First-principles data

Within OFR2, the (001) surface of ScAlGe (I4/mmm) (13.7 Å film) is found to have a work function of 3.40 eV.
Within SOGGA, the (110) surface plane of NdCrO4 (neodymium chromate(V)) (I41/amd) (5.1-Å-thick slab) is found to have a work function of 4.42 eV.
Within LDA, the (100) surface of PtNi2Cu5 (I4/mmm) (9.0 Å film) is found to have a work function of 5.18 eV.
Within PBEsol, the (100) surface plane of BaAuAgGe2 (I-4m2) (4.6-Å-thick slab) is found to have a work function of 3.36 eV.
A slab model of the (110) surface of ScAuZnAl (about 9 Å thick, with mercury in place of the outermost zinc) was studied in rMS-RPBEl, where its work function equals 4.08 eV.
The (010) surface plane of IrPTe (Pmn21) (19.6-Å-thick slab) was studied in LDA, where its work function equals 4.78 eV.
Within r²SCAN+SOC, the (100) surface of V7Sn (I4/mmm) (6.4 Å film) is found to have a work function of 4.63 eV.
Within LDA, the (110) surface of Y5RhAu4 (P4/mmm) (9.9 Å film) is found to have a work function of 2.99 eV.
Within AM05, the (110) surface plane of Ni4ZnAl3 (P4/mmm) (4.0-Å-thick slab) is found to have a work function of 4.39 eV.
Within LDA, the (010) surface plane of VCr3 (Cmcm) (8.0-Å-thick slab) is found to have a work function of 4.78 eV.
The (11-20) surface of HfZr2N (R-3m) (9.6 Å film) was studied in LDA, where its work function equals 3.35 eV.
Within r2SCAN, the (100) surface plane of Au2Cu2Sn (P4/mbm) (13.8-Å-thick slab) is found to have a work function of 4.40 eV.